Computed values

r2SCAN run on hafnium nitride in Fm-3m, cubic, Ge diffusion via vacancies, occupying the Hf lattice site, associated with a missing Hf atom finished: QTAIM (Bader) net atomic charge of Ge at the saddle point = 1.06 e, transition-state germanium magnetic moment = 0 Bohr magnetons, relaxation volume at the saddle point = 5.8 Å^3, minimum Ge-N distance at the transition state = 1.97 Å, minimum Ge-Hf distance at the transition state = 2.55 Å